## Zn3S2Se in I-4m2, (001)-plane biaxial strain: -0.5%
GLLB-SC results
hole mass (harmonic mean over directions): 0.378 m_e

## B4PN3 in P-43m
GFN1-xTB (tight binding) results
volume: 7.4 Å³/atom